Relaxed structures from a DFT study of interstitial H near the interface of h-BN on monolayer WSe2

They can include metastable forms and reference structures, such as a clean host or a free molecule. Learned potentials proposed many of the starting structures, and made any amorphous part.

A periodic cell (B84HN84Se32W16, charge +1), relaxed in r2SCAN+rVV10:
217
Lattice="13.1978 0 0 0 11.4296 0 0 0 16.7688" pbc="T T T"
Se 0.682 0.568 1.586
Se 3.985 0.566 1.634
Se 7.286 0.568 1.589
Se 10.582 0.564 1.584
Se 2.337 3.426 1.589
Se 5.636 3.428 1.589
Se 8.936 3.422 1.585
Se 12.234 3.423 1.584
Se 0.683 6.28 1.584
Se 3.984 6.285 1.588
Se 7.284 6.28 1.584
Se 10.583 6.281 1.582
Se 2.333 9.137 1.587
Se 5.638 9.137 1.588
Se 8.934 9.139 1.583
Se 12.235 9.137 1.583
W 10.585 2.469 3.248
W 8.936 5.329 3.248
W 12.232 5.329 3.248
W 0.686 8.184 3.249
W 10.585 8.186 3.247
W 8.935 11.043 3.25
W 12.233 11.043 3.249
W 0.687 2.472 3.252
W 3.987 2.488 3.261
W 7.285 2.473 3.253
W 2.334 5.33 3.251
W 5.636 5.331 3.251
W 3.986 8.19 3.253
W 7.287 8.185 3.25
W 2.32 11.036 3.259
W 5.651 11.036 3.262
Se 0.678 0.568 4.921
Se 3.983 0.565 4.914
Se 7.291 0.569 4.922
Se 10.583 0.564 4.915
Se 2.333 3.429 4.922
Se 5.639 3.431 4.923
Se 8.939 3.424 4.915
Se 12.231 3.425 4.915
Se 0.681 6.28 4.915
Se 3.984 6.283 4.916
Se 7.286 6.28 4.915
Se 10.584 6.282 4.914
Se 2.331 9.135 4.922
Se 5.64 9.132 4.922
Se 8.936 9.138 4.915
Se 12.234 9.137 4.914
N 8.448 1.463 8.35
B 8.919 2.824 8.348
N 10.334 3.096 8.343
B 10.804 4.457 8.343
N 5.62 4.729 8.35
N 12.219 4.729 8.344
B 10.333 6.905 8.347
N 5.149 7.178 8.349
N 11.748 7.178 8.343
N 9.391 7.994 8.349
B 12.218 8.539 8.346
N 0.435 8.81 8.345
N 7.034 8.81 8.347
B 9.862 9.355 8.348
B 0.906 10.171 8.349
B 7.505 10.171 8.349
N 8.919 10.444 8.347
B 2.792 0.375 8.367
B 9.391 0.375 8.359
N 4.206 0.647 8.395
N 10.805 0.647 8.382
B 0.435 1.19 8.355
B 7.034 1.19 8.357
N 1.849 1.463 8.355
B 4.677 2.007 8.368
B 11.276 2.007 8.359
N 6.091 2.279 8.36
N 12.69 2.279 8.353
B 2.32 2.824 8.354
N 3.735 3.096 8.352
B 6.562 3.64 8.354
B 13.161 3.64 8.351
N 1.377 3.913 8.36
N 7.975 3.913 8.357
B 4.206 4.457 8.35
B 1.848 5.273 8.368
B 8.447 5.273 8.365
N 3.262 5.544 8.359
N 9.861 5.544 8.353
B 6.092 6.09 8.36
B 12.691 6.09 8.356
N 0.907 6.362 8.382
N 7.505 6.362 8.381
B 3.734 6.905 8.353
B 1.378 7.721 8.36
B 7.977 7.721 8.358
N 2.792 7.994 8.355
B 5.62 8.539 8.352
B 3.263 9.355 8.356
N 4.676 9.627 8.364
N 11.275 9.627 8.355
N 2.32 10.444 8.354
B 5.148 10.988 8.375
B 11.746 10.988 8.367
N 6.562 11.259 8.364
N 13.161 11.259 8.359
N 2.788 0.379 11.65
N 9.387 0.379 11.617
B 4.202 0.651 11.635
B 10.802 0.651 11.611
N 0.432 1.195 11.624
N 7.031 1.195 11.632
B 1.844 1.468 11.628
B 8.446 1.468 11.617
N 4.673 2.011 11.65
N 11.273 2.012 11.615
B 6.09 2.284 11.628
B 12.686 2.285 11.614
N 2.317 2.828 11.631
N 8.916 2.828 11.617
B 3.73 3.102 11.628
B 10.33 3.101 11.611
N 6.559 3.644 11.623
N 13.158 3.644 11.617
B 1.373 3.918 11.616
B 7.974 3.917 11.613
N 4.202 4.46 11.622
N 10.801 4.461 11.614
B 5.616 4.733 11.614
B 12.215 4.734 11.611
N 1.845 5.277 11.616
N 8.444 5.277 11.613
B 3.259 5.549 11.612
B 9.859 5.55 11.61
N 6.087 6.093 11.613
N 12.686 6.094 11.614
B 0.902 6.366 11.61
B 7.502 6.366 11.609
N 3.731 6.91 11.615
N 10.33 6.91 11.612
B 5.145 7.181 11.611
B 11.743 7.182 11.61
N 1.374 7.726 11.615
N 7.973 7.727 11.614
B 2.787 7.997 11.614
B 9.387 7.999 11.61
N 5.616 8.543 11.622
N 12.215 8.543 11.613
B 0.431 8.814 11.612
B 7.031 8.814 11.615
N 3.26 9.359 11.63
N 9.859 9.359 11.613
B 4.673 9.629 11.627
B 11.273 9.631 11.61
N 0.903 10.176 11.623
N 7.502 10.176 11.623
B 2.316 10.446 11.627
B 8.917 10.448 11.613
N 5.145 10.992 11.65
N 11.744 10.992 11.614
B 6.561 11.264 11.628
B 13.157 11.264 11.616
N 10.799 0.646 14.85
N 7.506 6.361 14.846
B 2.728 0.364 14.911
B 9.389 0.372 14.87
B 0.415 1.189 14.864
B 7.04 1.192 14.885
N 1.842 1.463 14.879
N 8.443 1.462 14.886
B 11.268 2.006 14.87
B 4.695 2.066 14.919
N 6.091 2.283 14.88
N 12.684 2.279 14.873
B 2.312 2.832 14.884
B 8.918 2.825 14.883
N 3.734 3.101 14.884
N 10.329 3.095 14.891
B 13.155 3.64 14.88
B 6.569 3.654 14.866
N 1.376 3.912 14.874
N 7.975 3.914 14.868
B 4.207 4.473 14.867
B 10.802 4.456 14.89
N 5.619 4.732 14.868
N 12.217 4.728 14.891
B 1.846 5.276 14.861
B 8.45 5.275 14.863
N 3.261 5.549 14.862
N 9.861 5.543 14.882
B 6.096 6.092 14.859
B 12.688 6.089 14.878
N 0.906 6.362 14.852
B 3.735 6.908 14.868
B 10.333 6.903 14.887
N 5.149 7.178 14.867
N 11.746 7.176 14.891
B 1.373 7.72 14.867
B 7.981 7.717 14.866
N 2.791 7.997 14.874
N 9.391 7.991 14.882
B 5.628 8.527 14.865
B 12.213 8.535 14.882
N 0.431 8.808 14.877
N 7.035 8.808 14.873
B 3.258 9.348 14.879
B 9.862 9.35 14.879
N 4.677 9.625 14.872
N 11.273 9.625 14.874
B 0.887 10.166 14.867
B 7.515 10.16 14.87
N 2.313 10.444 14.878
N 8.919 10.442 14.877
B 5.186 10.942 14.91
B 11.737 10.985 14.858
N 6.563 11.256 14.875
N 13.154 11.258 14.86
N 4.203 0.647 15.154
H 4.187 0.638 16.219

A periodic cell (B84HN84Se32W16, charge +1), relaxed in r2SCAN+rVV10:
217
Lattice="13.1978 0 0 0 11.4296 0 0 0 16.7688" pbc="T T T"
Se 1.513 1.04 1.585
Se 4.809 1.046 1.593
Se 8.115 1.042 1.591
Se 11.413 1.043 1.584
Se 3.16 3.904 1.585
Se 6.464 3.902 1.585
Se 9.762 3.903 1.583
Se 13.062 3.898 1.583
Se 1.513 6.758 1.583
Se 4.811 6.754 1.586
Se 8.115 6.758 1.584
Se 11.413 6.754 1.583
Se 3.161 9.613 1.586
Se 6.461 9.612 1.601
Se 9.766 9.613 1.585
Se 13.06 9.616 1.583
W 13.062 0.089 3.249
W 1.514 2.946 3.249
W 11.412 2.948 3.248
W 8.114 2.95 3.25
W 3.162 5.806 3.25
W 6.465 5.807 3.25
W 9.763 5.805 3.248
W 13.064 5.803 3.248
W 1.512 8.663 3.249
W 11.414 8.66 3.248
W 3.162 0.087 3.252
W 6.463 0.095 3.258
W 9.767 0.087 3.251
W 4.813 2.954 3.251
W 4.806 8.659 3.253
W 8.12 8.661 3.252
Se 1.512 1.04 4.915
Se 4.811 1.047 4.917
Se 8.116 1.043 4.917
Se 11.414 1.043 4.915
Se 3.16 3.903 4.916
Se 6.464 3.902 4.916
Se 9.762 3.903 4.915
Se 13.062 3.898 4.913
Se 1.512 6.758 4.915
Se 4.811 6.754 4.917
Se 8.115 6.757 4.916
Se 11.413 6.754 4.913
Se 3.16 9.613 4.918
Se 6.462 9.615 4.915
Se 9.767 9.613 4.917
Se 13.06 9.616 4.915
N 12.448 2.138 8.346
B 12.919 3.499 8.346
N 1.136 3.77 8.348
B 10.562 4.315 8.348
N 11.976 4.587 8.349
B 1.607 5.131 8.345
B 8.206 5.131 8.349
N 3.021 5.404 8.343
N 9.62 5.404 8.342
N 2.55 7.853 8.35
B 11.505 10.846 8.348
N 12.919 11.119 8.343
B 2.549 0.233 8.37
B 9.148 0.233 8.372
N 3.963 0.504 8.368
N 10.562 0.504 8.361
B 0.193 1.05 8.357
B 6.792 1.05 8.368
N 1.607 1.322 8.384
N 8.206 1.322 8.392
B 4.435 1.865 8.363
B 11.034 1.865 8.355
N 5.849 2.138 8.359
B 2.078 2.682 8.366
B 8.678 2.682 8.37
N 3.493 2.953 8.364
N 10.091 2.953 8.361
B 6.321 3.499 8.355
N 7.735 3.771 8.355
B 3.963 4.315 8.353
N 5.377 4.587 8.357
B 5.848 5.948 8.369
B 12.447 5.948 8.362
N 0.663 6.219 8.355
N 7.262 6.219 8.362
B 3.493 6.764 8.359
B 10.092 6.764 8.357
N 4.906 7.037 8.387
N 11.505 7.037 8.38
B 1.135 7.58 8.354
B 7.734 7.58 8.36
N 9.149 7.853 8.351
B 5.378 8.396 8.373
B 11.977 8.396 8.364
N 0.193 8.668 8.359
N 6.792 8.668 8.37
B 3.021 9.213 8.354
B 9.62 9.213 8.353
N 4.436 9.485 8.361
N 11.034 9.485 8.352
B 0.664 10.029 8.351
B 7.263 10.029 8.361
N 2.078 10.302 8.356
N 8.676 10.302 8.362
B 4.906 10.846 8.359
N 6.32 11.119 8.358
N 2.549 0.238 11.63
N 9.148 0.238 11.638
B 3.961 0.511 11.635
B 10.563 0.511 11.621
N 0.192 1.055 11.618
B 1.605 1.328 11.618
B 8.207 1.327 11.634
N 4.434 1.871 11.64
N 11.033 1.871 11.62
B 5.847 2.144 11.635
B 12.447 2.144 11.614
N 2.077 2.688 11.622
N 8.676 2.687 11.629
B 3.49 2.961 11.623
B 10.091 2.96 11.617
N 6.319 3.503 11.63
N 12.918 3.504 11.615
B 1.134 3.776 11.614
B 7.734 3.776 11.621
N 3.962 4.32 11.623
N 10.561 4.32 11.615
B 5.376 4.592 11.62
B 11.976 4.593 11.611
N 1.606 5.137 11.617
N 8.204 5.136 11.619
B 3.019 5.409 11.616
B 9.619 5.409 11.612
N 5.848 5.953 11.622
N 12.447 5.953 11.613
B 0.663 6.225 11.612
B 7.262 6.224 11.618
N 3.491 6.769 11.622
N 10.09 6.769 11.616
B 4.904 7.04 11.621
B 11.505 7.042 11.611
N 1.135 7.586 11.616
N 7.733 7.586 11.628
B 2.548 7.857 11.617
B 9.148 7.857 11.62
N 5.377 8.402 11.638
N 11.976 8.402 11.615
B 0.192 8.674 11.613
B 6.79 8.672 11.634
N 3.02 9.219 11.629
N 9.619 9.219 11.629
B 4.433 9.489 11.634
B 11.034 9.491 11.617
N 0.664 10.035 11.618
B 2.077 10.307 11.621
B 8.678 10.307 11.634
N 11.505 10.852 11.621
B 6.319 11.123 11.642
B 12.919 11.124 11.615
N 6.79 1.054 11.656
N 7.262 10.035 11.656
N 4.906 10.851 11.656
B 2.535 0.236 14.862
B 9.159 0.239 14.887
N 3.962 0.508 14.893
N 10.561 0.507 14.883
B 0.192 1.053 14.877
N 1.607 1.326 14.85
N 8.209 1.329 14.869
B 4.433 1.877 14.901
B 11.039 1.871 14.881
N 5.854 2.147 14.909
N 12.45 2.141 14.89
B 2.079 2.686 14.874
B 8.689 2.699 14.86
N 3.498 2.956 14.886
N 10.096 2.958 14.868
B 6.328 3.519 14.879
B 12.923 3.502 14.89
N 1.141 3.773 14.891
N 7.74 3.777 14.873
B 3.967 4.322 14.888
B 10.57 4.32 14.88
N 5.382 4.596 14.876
N 11.981 4.59 14.886
B 1.61 5.134 14.892
B 8.215 5.138 14.874
N 3.027 5.408 14.896
N 9.626 5.407 14.884
B 12.453 5.95 14.872
B 5.855 5.955 14.862
N 0.668 6.221 14.881
N 7.268 6.223 14.862
B 3.494 6.768 14.878
B 10.102 6.764 14.87
N 4.912 7.045 14.857
N 11.511 7.039 14.852
B 1.136 7.581 14.878
B 7.749 7.573 14.867
N 2.552 7.856 14.882
N 9.155 7.855 14.875
B 5.379 8.394 14.884
B 11.983 8.396 14.865
N 0.197 8.67 14.873
N 6.799 8.671 14.888
B 3.008 9.212 14.879
B 9.636 9.207 14.878
N 4.435 9.49 14.901
N 11.04 9.487 14.878
B 0.66 10.031 14.879
N 2.077 10.305 14.874
N 8.682 10.303 14.899
B 11.509 10.847 14.886
N 12.92 11.122 14.89
B 6.817 1.114 14.956
B 7.308 9.986 14.956
B 4.847 10.84 14.959
N 6.325 11.124 15.236
H 6.325 11.106 16.281

A periodic cell (B84HN84Se32W16, net moment 1 μB), relaxed in r2SCAN+rVV10:
217
Lattice="13.1978 0 0 0 11.4296 0 0 0 16.7688" pbc="T T T"
H 4.94 11.229 0.461
Se 4.93 1.02 1.464
Se 1.623 1.11 1.567
Se 8.238 1.111 1.568
Se 11.528 1.106 1.574
Se 3.295 3.963 1.598
Se 6.563 3.959 1.599
Se 9.873 3.966 1.582
Se 13.183 3.963 1.581
Se 1.63 6.814 1.584
Se 4.931 6.812 1.59
Se 8.228 6.814 1.585
Se 11.529 6.816 1.585
Se 3.269 9.655 1.576
Se 6.59 9.659 1.577
Se 9.88 9.671 1.577
Se 13.175 9.675 1.577
W 3.284 0.148 3.215
W 6.578 0.151 3.216
W 9.879 0.15 3.238
W 13.18 0.152 3.237
W 1.638 3.007 3.244
W 8.223 3.007 3.245
W 11.529 3.01 3.241
W 9.878 5.868 3.25
W 13.181 5.866 3.25
W 1.623 8.72 3.249
W 4.931 8.724 3.243
W 8.236 8.721 3.25
W 11.529 8.725 3.246
W 4.928 3.056 3.31
W 3.276 5.872 3.258
W 6.586 5.87 3.259
Se 1.638 1.098 4.897
Se 4.929 1.102 4.886
Se 8.224 1.098 4.898
Se 11.528 1.104 4.903
Se 3.26 3.981 4.942
Se 6.597 3.977 4.942
Se 9.878 3.959 4.909
Se 13.178 3.956 4.908
Se 1.624 6.825 4.92
Se 4.931 6.828 4.918
Se 8.235 6.825 4.921
Se 11.53 6.819 4.913
Se 3.279 9.687 4.901
Se 6.578 9.691 4.902
Se 9.881 9.681 4.911
Se 13.175 9.684 4.91
N 3.93 0.488 8.343
N 10.529 0.488 8.348
B 4.402 1.849 8.347
N 5.817 2.122 8.344
N 12.416 2.122 8.347
N 2.988 5.388 8.349
N 9.587 5.388 8.348
N 2.517 7.837 8.35
B 2.989 9.197 8.345
B 9.587 9.197 8.348
N 4.403 9.469 8.347
B 0.631 10.013 8.346
B 7.23 10.013 8.344
N 2.045 10.286 8.343
N 8.644 10.286 8.345
B 4.874 10.83 8.338
B 11.473 10.83 8.344
N 6.288 11.102 8.337
N 12.887 11.102 8.34
B 2.516 0.217 8.355
B 9.115 0.217 8.357
B 0.161 1.034 8.355
B 6.76 1.033 8.352
N 1.574 1.305 8.377
N 8.173 1.305 8.378
B 11.001 1.849 8.35
B 2.046 2.665 8.364
B 8.645 2.665 8.367
N 3.46 2.937 8.357
N 10.059 2.937 8.359
B 6.288 3.483 8.35
B 12.887 3.483 8.35
N 1.104 3.754 8.354
N 7.703 3.754 8.357
B 3.931 4.298 8.352
B 10.53 4.298 8.352
N 5.344 4.571 8.352
N 11.943 4.571 8.352
B 1.574 5.115 8.35
B 8.173 5.115 8.351
B 5.816 5.932 8.365
B 12.415 5.932 8.366
N 0.631 6.203 8.355
N 7.23 6.203 8.354
B 3.46 6.748 8.362
B 10.059 6.748 8.362
N 4.873 7.02 8.385
N 11.472 7.02 8.386
B 1.103 7.564 8.354
B 7.702 7.564 8.352
N 9.116 7.837 8.351
B 5.345 8.38 8.364
B 11.944 8.38 8.367
N 0.16 8.652 8.358
N 6.759 8.652 8.354
N 11.002 9.469 8.352
N 2.514 0.221 11.609
N 9.113 0.221 11.616
B 3.928 0.493 11.606
B 10.527 0.493 11.619
N 0.157 1.038 11.617
N 6.756 1.038 11.609
B 1.571 1.31 11.613
B 8.17 1.31 11.614
N 4.399 1.854 11.609
N 10.998 1.854 11.621
B 5.813 2.126 11.61
B 12.412 2.126 11.621
N 2.042 2.671 11.616
N 8.641 2.671 11.619
B 3.456 2.943 11.614
B 10.055 2.943 11.622
N 6.284 3.487 11.616
N 12.883 3.487 11.623
B 1.099 3.759 11.621
B 7.699 3.759 11.619
N 3.928 4.303 11.618
N 10.527 4.303 11.626
B 5.342 4.575 11.618
B 11.941 4.575 11.626
N 1.571 5.12 11.623
N 8.17 5.12 11.623
B 2.985 5.392 11.62
B 9.584 5.392 11.625
N 5.813 5.936 11.62
N 12.412 5.936 11.627
B 0.628 6.208 11.624
B 7.227 6.208 11.621
N 3.456 6.752 11.619
N 10.055 6.752 11.625
B 4.87 7.024 11.617
B 11.469 7.024 11.625
N 1.099 7.569 11.621
N 7.698 7.569 11.619
B 2.514 7.841 11.617
B 9.113 7.841 11.621
N 5.342 8.385 11.612
N 11.941 8.385 11.623
B 0.157 8.657 11.62
B 6.756 8.657 11.613
N 2.985 9.202 11.611
N 9.584 9.202 11.619
B 4.399 9.474 11.608
B 10.998 9.474 11.621
N 0.628 10.018 11.617
N 7.227 10.018 11.61
B 2.042 10.29 11.611
B 8.641 10.29 11.614
N 4.87 10.834 11.605
N 11.469 10.834 11.62
B 6.284 11.107 11.607
B 12.883 11.107 11.617
B 2.512 0.22 14.85
N 3.927 0.492 14.839
B 6.758 1.036 14.85
N 1.571 1.308 14.846
N 8.17 1.308 14.845
B 4.871 10.831 14.844
N 6.286 11.105 14.848
B 9.113 0.219 14.871
N 10.526 0.491 14.893
B 0.157 1.036 14.881
B 4.399 1.853 14.855
B 10.998 1.852 14.895
N 5.814 2.124 14.868
N 12.413 2.125 14.898
B 2.042 2.668 14.866
B 8.642 2.668 14.876
N 3.457 2.94 14.868
N 10.056 2.94 14.892
B 6.285 3.485 14.887
B 12.884 3.485 14.9
N 1.101 3.757 14.892
N 7.7 3.756 14.893
B 3.928 4.301 14.89
B 10.527 4.301 14.905
N 5.342 4.573 14.894
N 11.94 4.574 14.905
B 1.571 5.118 14.902
B 8.17 5.118 14.905
N 2.986 5.39 14.902
N 9.584 5.39 14.911
B 5.813 5.934 14.884
B 12.412 5.934 14.892
N 0.628 6.206 14.901
N 7.227 6.206 14.898
B 3.457 6.751 14.884
B 10.056 6.751 14.894
N 4.871 7.023 14.858
N 11.47 7.023 14.871
B 1.1 7.566 14.894
B 7.699 7.566 14.89
N 2.514 7.84 14.889
N 9.113 7.839 14.898
B 5.343 8.382 14.857
B 11.941 8.383 14.883
N 0.158 8.655 14.888
N 6.756 8.654 14.869
B 2.985 9.2 14.872
B 9.585 9.2 14.893
N 4.4 9.471 14.851
N 10.999 9.472 14.894
B 0.628 10.016 14.889
B 7.228 10.015 14.866
N 2.042 10.289 14.875
N 8.641 10.288 14.882
B 11.47 10.832 14.898
N 12.884 11.105 14.898

A periodic cell (B84HN84Se32W16, net moment 1 μB), relaxed in r2SCAN+rVV10:
217
Lattice="13.1978 0 0 0 11.4296 0 0 0 16.7688" pbc="T T T"
Se 3.058 10.589 1.538
Se 9.703 10.594 1.529
Se 1.422 2.001 1.584
Se 4.721 1.992 1.588
Se 8.022 1.995 1.588
Se 11.321 1.999 1.585
Se 6.375 4.849 1.576
Se 3.07 4.85 1.58
Se 9.672 4.855 1.58
Se 12.973 4.861 1.576
Se 1.417 7.715 1.58
Se 4.711 7.702 1.583
Se 8.017 7.714 1.592
Se 11.318 7.717 1.582
Se 12.973 10.563 1.591
Se 6.371 10.532 1.655
W 3.069 1.028 3.247
W 9.675 1.025 3.247
W 12.971 1.047 3.244
W 1.419 3.906 3.244
W 4.729 3.903 3.246
W 8.022 3.901 3.246
W 11.329 3.91 3.244
W 6.355 6.743 3.246
W 3.064 6.755 3.244
W 9.671 6.758 3.245
W 12.967 6.762 3.243
W 1.459 9.634 3.244
W 4.619 9.606 3.25
W 11.291 9.633 3.244
W 6.371 1.055 3.254
W 8.141 9.641 3.251
Se 1.421 2.001 4.906
Se 4.719 1.993 4.912
Se 8.024 1.995 4.912
Se 11.322 2 4.905
Se 6.375 4.849 4.916
Se 3.069 4.851 4.91
Se 9.673 4.855 4.91
Se 12.973 4.862 4.911
Se 1.417 7.716 4.907
Se 4.711 7.701 4.911
Se 8.016 7.713 4.902
Se 11.319 7.718 4.905
Se 6.371 10.53 4.872
Se 12.973 10.562 4.897
Se 3.056 10.587 4.956
Se 9.705 10.592 4.965
B 12.945 3.235 8.346
N 1.161 3.508 8.345
B 1.161 7.318 8.35
N 3.989 0.242 8.369
N 10.588 0.242 8.366
B 0.218 0.785 8.371
B 6.817 0.786 8.379
N 1.633 1.057 8.371
N 8.231 1.057 8.378
B 4.461 1.603 8.36
B 11.06 1.603 8.355
N 5.875 1.875 8.369
N 12.474 1.875 8.359
B 2.103 2.418 8.353
B 8.702 2.419 8.357
N 3.517 2.691 8.36
N 10.116 2.691 8.357
B 6.346 3.235 8.354
N 7.76 3.508 8.352
B 3.988 4.052 8.367
B 10.587 4.052 8.363
N 5.402 4.323 8.364
N 12.001 4.323 8.355
B 1.633 4.869 8.357
B 8.232 4.869 8.361
N 3.046 5.141 8.388
N 9.645 5.141 8.387
B 5.875 5.684 8.359
B 12.473 5.684 8.351
N 0.69 5.957 8.351
N 7.289 5.957 8.358
B 3.518 6.5 8.371
B 10.117 6.5 8.368
N 4.932 6.772 8.372
N 11.531 6.772 8.364
B 7.76 7.318 8.354
N 2.576 7.589 8.362
N 9.175 7.589 8.363
B 5.403 8.133 8.358
B 12.002 8.133 8.351
N 0.218 8.406 8.355
N 6.817 8.406 8.363
B 3.046 8.95 8.357
B 9.645 8.95 8.356
N 4.46 9.223 8.359
N 11.059 9.223 8.353
B 0.689 9.767 8.368
B 7.288 9.767 8.374
N 2.103 10.038 8.37
N 8.702 10.038 8.373
B 4.932 10.583 8.37
B 11.531 10.583 8.365
N 6.346 10.856 8.401
N 12.945 10.855 8.391
B 2.575 11.399 8.365
B 9.174 11.399 8.368
B 3.985 0.243 11.637
B 10.587 0.243 11.621
N 0.216 0.787 11.618
B 1.629 1.06 11.619
B 8.231 1.06 11.636
N 4.458 1.603 11.641
N 11.057 1.603 11.621
B 5.871 1.876 11.637
B 12.472 1.876 11.614
N 2.101 2.42 11.622
N 8.7 2.419 11.63
B 3.514 2.692 11.624
B 10.115 2.692 11.618
N 6.343 3.236 11.632
N 12.942 3.236 11.616
B 1.158 3.509 11.614
B 7.758 3.508 11.622
N 3.987 4.052 11.623
N 10.586 4.052 11.616
B 5.4 4.324 11.621
B 12 4.325 11.612
N 1.63 4.869 11.617
N 8.229 4.868 11.62
B 3.043 5.141 11.616
B 9.643 5.141 11.613
N 5.872 5.685 11.623
N 12.471 5.685 11.613
B 0.687 5.957 11.612
B 7.286 5.956 11.619
N 3.515 6.501 11.621
N 10.114 6.502 11.617
B 4.928 6.772 11.622
B 11.529 6.774 11.611
N 1.159 7.318 11.616
N 7.757 7.318 11.629
B 2.572 7.589 11.618
B 9.172 7.589 11.62
N 5.401 8.134 11.638
N 12 8.135 11.615
B 0.216 8.406 11.613
B 6.815 8.405 11.634
N 3.044 8.951 11.629
N 9.643 8.951 11.628
B 4.457 9.221 11.635
B 11.058 9.223 11.617
N 0.688 9.767 11.618
B 2.101 10.039 11.622
B 8.702 10.039 11.635
N 11.529 10.584 11.62
B 6.343 10.856 11.643
B 12.943 10.856 11.615
N 2.573 11.4 11.631
N 9.172 11.4 11.639
N 6.815 0.786 11.658
N 7.286 9.767 11.657
N 4.93 10.583 11.658
N 9.648 5.133 14.846
N 12.942 10.847 14.845
N 3.986 0.235 14.9
N 10.586 0.234 14.881
B 0.214 0.778 14.865
N 1.63 1.05 14.867
N 8.233 1.053 14.896
B 4.456 1.603 14.911
B 11.061 1.597 14.885
N 5.878 1.872 14.907
N 12.473 1.867 14.879
B 2.101 2.411 14.89
B 8.711 2.424 14.884
N 3.519 2.683 14.893
N 10.118 2.685 14.878
B 6.35 3.243 14.887
B 12.945 3.227 14.891
N 1.163 3.5 14.894
N 7.762 3.503 14.884
B 3.989 4.048 14.876
B 10.592 4.047 14.87
N 5.404 4.32 14.873
N 12.003 4.315 14.881
B 1.633 4.861 14.882
B 8.238 4.864 14.869
N 3.049 5.134 14.853
B 5.878 5.679 14.876
B 12.476 5.675 14.883
N 0.692 5.948 14.886
N 7.292 5.95 14.872
B 3.517 6.492 14.867
B 10.124 6.49 14.861
N 4.934 6.769 14.873
N 11.534 6.763 14.869
B 1.159 7.307 14.883
B 7.771 7.3 14.879
N 2.575 7.581 14.871
N 9.178 7.58 14.868
B 5.401 8.12 14.905
B 12.005 8.122 14.88
N 0.218 8.397 14.878
N 6.82 8.397 14.901
B 3.031 8.938 14.88
B 9.658 8.933 14.876
N 4.457 9.216 14.908
N 11.061 9.213 14.877
B 7.327 9.716 14.946
B 0.683 9.757 14.864
N 2.1 10.03 14.865
N 8.704 10.028 14.889
B 11.532 10.574 14.871
B 2.559 11.391 14.874
B 9.183 11.393 14.898
B 6.837 0.834 14.958
B 4.875 10.566 14.957
N 6.346 10.849 15.206
H 6.349 10.817 16.285
